Calculated properties

Formula & Space group & Functional & Remark & Excess enthalpy over a mechanical mixture of P6/mmm SrMgSi4 and P6/mmm SrMgAl4 [meV/atom] \\
\hline
SrMgAl2Si2 & P-3m1 & WC & doubtful: it includes the strain energy of another functional's geometry & -94.40 \\
SrMgAlSi3 & P3m1 & WC & doubtful: it includes the strain energy of another functional's geometry & -39.25 \\